First-principles data

Crystal & Space group & System & Method & Remark & Result \\
\hline
LiFeSe$_2$O$_6$ & I$\bar{4}$2d & - & r2SCAN+U and HSE06 & - & largest shear thickness coupling k2 1.6 %; largest clamped film e31f 0.19 C/m²; largest harvesting figure 0.46 GPa \\
Zn$_3$Pt$_2$NiY$_3$ & P$\bar{6}$2m & - & DFT (r2SCAN) & - & superconducting temperature at other mu star (0.10) 2.9 K; superconducting temperature at other mu star (0.16) 1.2 K \\
Na4Ga3Ge3O12I & P-43n & - & DFT (r2SCAN) & - & static dielectric constant 6 \\
full-Heusler InZrNi$_2$ & - & - & DFT (r2SCAN) & - & mean linear thermal expansion at 300 K 12.5 ppm/K; mean linear thermal expansion from 300 to 1000 K 12.9 ppm/K; fully quasi harmonic thermal expansion at 300 K 13.5 ppm/K; electrons part of thermal expansion 0.1 ppm/K; mean Gruneisen parameter at 300 K 2.15; thermal pressure at 300 K 5.6 MPa/K \\
manganese(II) iodide & P$\bar{3}$m1 & at 300 K & r2SCAN+U+rVV10 & - & frequency below which heat is carried in 100 nm grains (50%) 46 cm-1; frequency below which heat is carried in 100 nm grains (90%) 84 cm-1 \\
Tl$_2$SrSe$_2$O$_8$ & R$\bar{3}$m & - & DFT (r2SCAN) & - & volume 16 Å³/atom \\
MgMnF5 & P-1 & - & r2SCAN+U and HSE06 & - & electronic permittivity 2.16; ionic permittivity 3.55; refractive index 1.47; birefringence 0.062; reflectance below the gap 0.036; electronic polarisability 5.79 Å³ per formula unit \\
SnPbTe$_2$ & P4/mmm & hole-type charge carriers & HSE06 + SOC & - & highest power factor over relaxation time (300 K) 42 ×10¹⁰ W/(m K² s); highest power factor over relaxation time (600 K) 90 ×10¹⁰ W/(m K² s); highest power factor over relaxation time (900 K) 130 ×10¹⁰ W/(m K² s) \\
Ag2ZnSiS4 & Pmn21 & - & DFT (r2SCAN) & signs depend on the cell's orientation & piezoelectric strain coefficient (d15) -7.3 pC/N; piezoelectric strain coefficient (d24) -14.6 pC/N; piezoelectric strain coefficient (d31) -0.5 pC/N; piezoelectric strain coefficient (d32) -4.9 pC/N; piezoelectric strain coefficient (d33) 5.2 pC/N \\
A15 chromium & - & - & DFT (r2SCAN) & - & mean on site force constant (Cr) 209 N/m \\
VCu$_2$AgSe$_4$ & P$\bar{4}$2m & - & DFT (r2SCAN) & - & rms displacement along one axis at 0 K (Ag) 0.050 Å; rms displacement along one axis at 0 K (Cu) 0.050 Å; rms displacement along one axis at 0 K (V) 0.041 Å; rms displacement along one axis at 0 K (Se) 0.044 Å \\
SnAuMgLi & F$\bar{4}$3m & free carriers (electrons) & r2SCAN + SOC & The undoped crystal's own electrons and holes change the coefficient by 10 μV/K or more up to 10²¹ per cm³ at 300 K, up to 10²¹ at 600 K and up to 10²¹ at 900 K, and the second set's often at heavier doping and lower temperature too. Those values hang on the overlap, and on giving electrons and holes the same relaxation time. r2SCAN can close a real gap. HSE06 gives these bands no gap & Seebeck coefficient at 300 K (doping 1e+18 per cm³) 0 μV/K; Seebeck coefficient at 300 K (doping 1e+19 per cm³) 0 μV/K; Seebeck coefficient at 300 K (doping 1e+20 per cm³) 0 μV/K; Seebeck coefficient at 300 K (doping 1e+21 per cm³) -1 μV/K \\
C$_6$H$_4$N$_{10}$S$_2$Zn & C2/c & hole-type charge carriers & HSE06 + SOC & The holes are so heavy that they may hop rather than move in bands, which the calculation assumes & highest power factor over relaxation time (300 K) 7.0 ×10¹⁰ W/(m K² s); highest power factor over relaxation time (600 K) 8.9 ×10¹⁰ W/(m K² s); highest power factor over relaxation time (900 K) 8.4 ×10¹⁰ W/(m K² s) \\
HgBa$_2$S$_3$ & Pnma & at 300 K & r2SCAN+rVV10 & - & cubic forces at classical thermal displacements percent of harmonic 24; four phonon percent of heat carrying phonons scattering 7; tunnelling percent of conductivity 11 \\
TaMg$_2$N$_3$ & C2/c & at 600 K & DFT (r2SCAN) & - & median free path (heat carriers) 69 nm; median speed (heat carriers) 3.6 km/s; median lifetime (heat carriers) 18 ps \\
SnZn$_2$F$_6$ & P$\bar{3}$1m & hole-type charge carriers & r2SCAN + SOC & - & highest power factor over relaxation time (300 K) 8.6 ×10¹⁰ W/(m K² s); highest power factor over relaxation time (600 K) 24 ×10¹⁰ W/(m K² s); highest power factor over relaxation time (900 K) 39 ×10¹⁰ W/(m K² s) \\
AlNiGd & P$\bar{6}$2m & - & DFT (PBEsol) & - & current weighted mean free path at 300 K 3.8 nm; currents spin polarisation towards the majority 3 % \\
chalcopyrite zinc germanium arsenide & - & - & DFT (r2SCAN) & - & isochoric specific heat at 298 K 0.323 J/(g K) \\
SrV2O6 & C2/c & electrons & HSE06 + SOC & - & highest power factor over relaxation time (300 K) 14 ×10¹⁰ W/(m K² s); highest power factor over relaxation time (600 K) 26 ×10¹⁰ W/(m K² s); highest power factor over relaxation time (900 K) 29 ×10¹⁰ W/(m K² s) \\
Mo$_2$Nb$_3$Ta$_2$ & R$\bar{3}$m & - & PBEsol + SOC & - & electron phonon coupling lambda 0.59; three lowest branches share of lambda 26 %; superconducting temperature 2.7 K; superconducting temperature anisotropic 2.9 K; superconducting temperature by McMillan's formula 3.0 K; superconducting temperature by Allen and Dynes formula 3.1 K \\
SrSi$_2$O$_5$ & Cmce & - & DFT (r2SCAN) & - & mean linear thermal expansion (1000 K) 11.8 ppm/K \\
ordered Ga$_{0.875}$Al$_{0.125}$As & F$\bar{4}$3m & - & DFT (r2SCAN) & - & band gap's slope at 300 K (by vibrations at a fixed lattice) -0.27 meV/K; band gap's zero point shift (by vibrations at a fixed lattice) -38 meV; band gap's shift at 300 K (by vibrations at a fixed lattice) -96 meV \\
ullmannite-type PdSbSe & - & - & DFT (r2SCAN) & - & superconducting gap 0.062 meV; London penetration depth 81 nm; coherence length 850 nm; Sommerfeld coefficient with phonon enhancement 5.5 mJ/(K² mol of formula units); states of both spins at Fermi level 0.54 per eV per atom; plasma energy 2.9 eV \\
AgCa & Cmcm & - & DFT (r2SCAN) & - & phonon energy below which half of the resistivity at 77 K lies 8.3 meV \\